Calculated properties

## fluorine incorporated in place of oxygen in a low-density amorphous InGaZnO₄ network (mass density 5.53 g/cm³), oxygen site, nearest neighbors in the defect-free cell: Ga 1.83 Å, Zn 1.98 Å, In 2.16 Å, Zn 2.49 Å
hybrid DFT (HSE06) results
remark: a learned potential made the glass; not checked against measurements; one site in one model
ΔE for filling V_O with ½F₂ (q = 0 → +1, EF = E_CBM, negative if favorable): -4.36 eV
ΔE for filling V_O with ½F₂ (q = +2 → +1, EF = E_CBM, negative if favorable): -5.33 eV

## CH2CCCCH2 adsorbed on Co/Si-terminated CoSi2(110)
rev-vdW-DF2 results
shortest interfacial C–Co bond, adsorbate C to surface Co: 2.07 Å
shortest interfacial C–Si bond, adsorbate C to surface Si: 1.88 Å
length of the longest C-H bond within the adsorbed species: 1.10 Å
d_max(C-C) within the adsorbate: 1.45 Å

## surface reaction AlF(ads) → Al(ads) + F(ads) on Al/Rh-terminated RhAl(110)
harmonic transition-state theory on r2SCAN+rVV10//rev-vdW-DF2 results
remark: the same calculation in rev-vdW-DF2 missed its lab check on barriers
200 °C forward rate constant, log10(k/s⁻¹): -7.0
300 °C forward rate constant, log10(k/s⁻¹): -3.6
400 °C forward rate constant, log10(k/s⁻¹): -1.2
log10 of the reverse rate constant in s⁻¹ at 300 °C, per site at unit coverages: 9.6
log10 γ at 300 °C, γ = reaction probability per gas-surface collision: 0.0

## Si(100) (2×1) reconstructed surface with every dimer atom capped by one H, reaction Si-H* + Hf(MeCp)2Me(OMe) → Si-Me* + HfH(MeCp)2(OMe) (Hf(MeCp)2Me(OMe) = methoxo(methyl)bis(methylcyclopentadienyl)hafnium), supercell area of 1.18 nm²
r2SCAN+rVV10 results
remark: this method missed its lab check on barriers
activation barrier from the adsorbed state: 1.41 eV
apparent activation energy relative to the separated reactants: 0.74 eV